DFT results

| Compound | System | Functional | Remark | Result |
|---|---|---|---|---|
| non-crystalline In-Ga oxide of metal composition In:Ga = 1:5 | Ga atom (bonded to 4 O; 3.60 Å from the defect) at an O vacancy holding one H (charge -1; as H on metal; the missing O was bonded to 1 In and 2 Ga; nearest metals Ga at 1.8 Å, In at 2.1 Å, Ga at 2.1 Å, Ga at 3.4 Å and Ga at 3.6 Å) | r2SCAN meta-GGA | such values missed their lab check; a learned potential made the glass; metals trap two of the electrons, and in HSE06 such forms are almost never as stable as charge +1 | ⁷¹Ga quadrupolar coupling constant C_Q 22.9 MHz; quadrupolar asymmetry 0.77 |
| non-crystalline In-Ga oxide of metal composition In:Ga = 2:1 | Ga atom (bonded to 5 O; 3.93 Å from the defect) at an O vacancy (charge 0; the missing O was bonded to 4 In; nearest metals In at 1.8 Å, In at 2.1 Å, In at 2.3 Å, In at 2.7 Å and Ga at 3.7 Å) | LAK on r²SCAN geometries | such values missed their lab check; a learned potential made the glass; the sign means little, as η is near 1 | ⁷¹Ga quadrupolar coupling constant C_Q 12.3 MHz |